Calculated properties

With DFT-HSE06, we obtain for the cadmium-fluorine pair (Cd_Ga–F_i) in wurtzite GaN in P63mc, hexagonal (q = -1, S = 1/2, approximately C1 symmetry) a total net spin on cadmium atoms of 0.02 electrons, a total net spin on fluorine atoms of 0.04 electrons, a total net spin on gallium atoms of -0.01 electrons and a total net spin on nitrogen atoms of 0.94 electrons.